DFT results

When a bilayer of GaSe-type GaInSe2 (Se-Ga-In-Se from the bottom) sliding from AbbA BccB to AbbA CaaC stacking (stacking notation starts at the bottom, capitals mark anions) is calculated with r2SCAN+rVV10 (remark: not checked against measurements; the shear stress is rough), the peak interlayer shear stress (out of AbbA BccB stacking) is 283 MPa.
We ran harmonic transition-state theory on rev-vdW-DF2 on the dissociation of adsorbed Si3H8 into adsorbed SiH3SiHSiH3 and H on Cl-covered, Si-terminated tetragonal WSi2(112) (8.0 Cl nm⁻²) (simulation cell of 1.24 nm² in the surface plane) (remark: this method missed its lab check on clean surfaces' barriers; the surface itself rearranges; the layer rearranges into a lower form than its reference; the layer has a lower arrangement that the search missed; counts from the reactant's rearranged layer; the top may be too high, as its layer is in a higher form than the reactant's; may include a further rebuilding of the surface) and found that its log10 of the forward rate constant in s⁻¹ at 200 °C is -5.1, its log10 of the forward rate constant in s⁻¹ at 300 °C is -2.3 and its log10 of the forward rate constant in s⁻¹ at 400 °C is -0.3.
When the P–Ti complex (PSi–TiSi) in β-silicon nitride (charge -2, spin 1/2, about C1 symmetry, nucleus: N with 1 P at 1.66 Å, 1 Si at 1.69 Å and 1 Ti at 1.94 Å, 1.94 Å from the atom with the most spin) is calculated with HSE06, the l = 1 component of the spin population in the atom's PAW sphere is -0.009 electrons.
When a Be atom occupying a C lattice site (BeC) in 4H-silicon carbide (4H, quasi-cubic C site, q = +3, S = 1/2, approx. C1 symmetry) is calculated with r2SCAN on HSE06 geometries, the total beryllium spin population is 0.10 electrons, the total carbon spin population is 0.27 electrons and the total silicon spin population is 0.63 electrons.
We ran r2SCAN on Mg at the Σ13 (510)[001] STGB in fcc Al (solute swapped for an Al atom 2.0 Å from the plane of the boundary, one per 1.22 nm² of boundary area) (remark: this method missed its lab check) and found that its solute segregation energy, referenced to a substitutional site in bulk Al (negative values favour segregation) is -0.12 eV.
We ran r2SCAN on an O atom (bonded to 4 Ga; 3.81 Å from the defect) at an O vacancy holding one H (charge +1; as H on metal; the missing O was bonded to 3 Ga; nearest metals Ga at 1.9 Å, Ga at 2.0 Å, Ga at 2.1 Å, Ga at 3.0 Å and Ga at 3.5 Å) in amorphous Ga-Zn oxide (Ga:Zn = 5:1) (remark: such values missed their lab check; a learned potential made the glass) and found that its NQCC C_Q for ¹⁷O is 1.81 MHz and its EFG asymmetry parameter η is 0.79.
We ran PBEsol on HSE06 geometries on the Y–vacancy complex (YHf–VO) in ferroelectric orthorhombic hafnia (charge +2, spin 1/2, on the O site with 3 Hf at a mean 2.10 Å, about C1 symmetry, nucleus: Y with 7 O at 2.17 to 2.82 Å, part of the defect, 2.34 Å from the atom with the most spin) (remark: the electron may be partly the host's own) and found that its net unpaired spin inside the atomic Voronoi polyhedron is -0.001 electrons.
When a vacancy of O next to interstitial H in HfZrO4 (Pc) (on the O site with 2 Hf + 1 Zr neighbours at a mean 2.11 Å, net spin 1 μB at charge +2 and 0 μB at charge +1, in a metastable form at charge +1) is calculated with HISS (remark: one charge is never the lowest (negative U); the pair isn't bound at some charges; the host also self-traps holes; such values missed their lab check), the free-to-bound emission linewidth at 0 K (hole capture in charge state +1) is 0.50 eV.